- a-In-Ga-O (cation ratio In:Ga = 1:2), Ga atom (bonded to 6 O at 1.86 to 2.24 Å), defect-free, melt-quenched sample 1: LAK on r²SCAN geometries (remark: such values missed their lab check; a learned potential made the glass) C_Q(⁷¹Ga) -27.0 MHz
- non-crystalline SiO2 with 4.1 surface OH groups per square nanometer, reaction O-H* + Ru(EtCp)(dmpd) → O-Ru(EtCp)* + Hdmpd (Ru(EtCp)(dmpd) = (2,4-dimethylpentadienyl)(ethylcyclopentadienyl)ruthenium) at a full inhibitor layer of butylphosphonic acid (bound by BuPO3H2 + OH* → PC4H10O3* + H2O; 3.4 per nm²), less one molecule per cell,, 1.45 nm² supercell: ωB97M-V//r²SCAN+rVV10 (remark: not checked against measurements; an unconfirmed saddle; one patch of a glass that a learned potential made; the slab has a lower form) saddle-point energy relative to the isolated reactants 0.65 eV, transition-state energy relative to the adsorbed state 1.72 eV, inhibitor-induced shift in transition-state energy (inhibited minus uninhibited surface, each at its best site) 1.10 eV
- Si(111), with one CH3 on each top Si atom, recoil ejection of CH3 from the surface, whole CH3 group kicked along the outward surface normal, 1 C–Si bond to the surface, group's C atom 0.40 Å below the topmost atom, 1.15 nm² cell, 0 K: r²SCAN+rVV10 on r²SCAN geometries (remark: the same calculation in r2SCAN missed its lab check on differences between elements' cohesive energies) ΔE for removal of neutral CH3 to infinity (all atoms frozen) 3.60 eV
- atomic I adsorbed on Si-terminated hexagonal MoSi2(10-11): detailed balance with unit sticking on rev-vdW-DF2 (remark: this method missed its lab check on binding energies; the surface itself rearranges) base-10 logarithm of the desorption rate constant in s⁻¹ at 200 °C -14.0, base-10 logarithm of the desorption rate constant in s⁻¹ at 300 °C -9.1, base-10 logarithm of the desorption rate constant in s⁻¹ at 400 °C -5.7
- Al(N(CH3)2)2* + TiI4* → Al(N(CH3)2)2I* + TiI3* on the Al-terminated Al3Ti(110) surface: RPBE//rev-vdW-DF2 (remark: the saddle is only one stage's, and another may be higher; DFT didn't follow the whole path) activation energy relative to the separately adsorbed reactants 0.46 eV
- gas-phase dissociative electron attachment e⁻ + In(OEt) → In + OEt⁻: B2GP-PLYP-D3(BJ)//ωB97X-D3(BJ) (remark: not checked against measurements) thermodynamic threshold energy at 0 K 1.87 eV
- free pair of neutral bromine and rhenium atoms, lowest-energy state found, with respect to the isolated atoms: scalar-relativistic CCSD(T) (remark: not checked against measurements; lacks spin-orbit coupling, which matters here) interaction energy ΔE_int at 1.1 Å 136.0 eV, interaction energy ΔE_int at 1.2 Å 86.70 eV, interaction energy ΔE_int at 1.3 Å 55.47 eV, interaction energy ΔE_int at 1.4 Å 35.41 eV, interaction energy ΔE_int at 1.5 Å 22.42 eV, interaction energy ΔE_int at 1.6 Å 13.50 eV
- Zn at the (11-23)[1-100] symmetric tilt grain boundary of hcp Ru, solute swapped for a Ru atom 1.7 Å from the plane of the boundary, one per 0.83 nm² of boundary area: r2SCAN (remark: this method missed its lab check) segregation energy relative to a substitutional site in bulk Ru (negative = favorable segregation) -0.54 eV
- zinc-blende InP in F-43m, O on P's site: G0W0 from r²SCAN + r²SCAN+rVV10 relaxation energies (remark: not converged with the cell's size; not checked against measurements) donor level (+/0) above Ev 0.99 eV, acceptor level (0/-) above Ev 1.35 eV
- Si2N2O in Cmc2_1, point defect Al_Si, lowest formation energy configuration for each q: DD-r²SCAN (remark: the supercell may bias an open shell's anisotropy; not checked against measurements) lowest principal elastic dipole moment at charge +1 and EF = Ev (positive sign: defect expands the lattice) 2.3 eV, intermediate principal value of the elastic dipole tensor (positive = expansive) for charge state +1, Fermi level at the VBM 3.3 eV, largest eigenvalue of the defect force-dipole tensor at charge +1, with the Fermi level at the valence band edge (positive when the defect expands the lattice) 7.4 eV
- amorphous InGaZnO4 of low density (5.53 g/cm³), In atom (bonded to 5 O; 3.97 Å from the defect) at an O vacancy (charge +2; the missing O was bonded to 2 In and 1 Ga; nearest metals In at 2.1 Å, In at 2.5 Å, Ga at 2.6 Å, Ga at 3.2 Å and Zn at 3.6 Å): HSE06 on r²SCAN geometries (remark: such values missed their lab check, which had only other elements; a learned potential made the glass; includes a lasting rearrangement of the glass; the sign means little, as η is near 1) C_Q (e²qQ/h) of ¹¹⁵In -258 MHz
- gas-phase silylation reaction Si(OCH3)4 + SiH4 → CH3OSi(OCH3)(SiH3)OCH3 + CH3OH: r²SCAN-D4//ωB97X-D3(BJ) (remark: not checked against measurements) enthalpic barrier at 298 K from infinitely separated reactants along the singlet reaction path 240.2 kJ mol⁻¹
- β-Si3N4(0001) with 6.0 NH2/nm² and 6.0 NH/nm², band of the antisymmetric C-H stretch of CH3 bonded to Si (4 modes per cell) at the reacting site after the step N-H* + SiMe3(NMe2) → N-SiMe2(NMe2)* + CH4, cell area 1.5 nm²: r²SCAN+rVV10 (remark: such values missed their lab check in r2SCAN+rVV10; the product may have lower forms) intensity-weighted band center in the harmonic approximation 3088 cm^-1, fundamental frequency in the Morse oscillator model 2960 cm^-1, harmonic band position after H → D exchange 2284 cm^-1
- amorphous oxide with a metal composition of In:Ga:Zn = 2:3:1, O atom (bonded to 3 Ga; 3.64 Å from the defect) at interstitial H (charge +1; as a hydroxyl; nearest metals Ga at 2.4 Å, In at 2.4 Å, Zn at 2.5 Å, Ga at 2.6 Å and Ga at 2.9 Å): LAK on r²SCAN geometries (remark: such values missed their lab check; a learned potential made the glass) ¹⁷O QCC (C_Q) 4.30 MHz
- amorphous SiBCN with 8% H (modelled as Si28B24N54C8H10), reaction Si-N + NH3 → Si-NH2 + H-N of one molecule with one Si-N bond, at one 1.75 Å bond picked as typical, with the attacked Si bonded to 4 N, and the leaving N to 3 Si at angles of 99° and 125° to the bond: r²SCAN+rVV10 (remark: the glass is a bond-switching model; this glass's gap and easiest reactions may be those of defects; the attacked bond doesn't fully break; the search may have missed a lower form) ΔE_ZPE for the reaction (starting from the free gas and the empty glass) 0.12 eV
- splitting of surface-bound TiBr4 into adsorbed TiBr3 and one bromine adatom on the silicon-terminated (111) face of C54-structure TiSi2 precovered with 8.8 extra silicon atoms per square nanometer, surface cell area 1.36 nm²: harmonic transition-state theory on optB88-vdW//rev-vdW-DF2 (remark: the same calculation in rev-vdW-DF2 missed its lab check on clean surfaces' barriers; may be too fast, as any rise to the separated fragments isn't counted) decadic logarithm of the forward rate coefficient in s⁻¹ at 200 °C 9.1, decadic logarithm of the forward rate coefficient in s⁻¹ at 300 °C 9.7, decadic logarithm of the forward rate coefficient in s⁻¹ at 400 °C 10.1, log10 of the reaction probability per incident gas molecule at 300 °C -0.6